First-principles data

Calculations on ordered TiNiSi<sub>0.5</sub>Ge<sub>0.5</sub> (P-4m2, No. 115) with LDA yield a computed E<sub>g</sub> of 0.73 eV. Calculations on the (11-20) surface of TaMoCN (P-6m2) (9.0 Å film) with r²SCAN yield a computed E<sub>g</sub> of 0.00 eV. Calculations on a (11-20)-oriented Sn<sub>2</sub>GeSeTe<sub>2</sub> surface (P3m1, No. 156) (d<sub>slab</sub> = 8.5 Å) with HSEsol yield a computed E<sub>g</sub> of 1.15 eV. With HSE06@PBE, we obtain for GeSnSTe (R3m) a computed E<sub>g</sub> of 0.68 eV.